According to PW91, the (010) surface plane of AsGaInP (Cm) (10.3 Å film) has a calculated minimum direct band gap of 1.020 eV.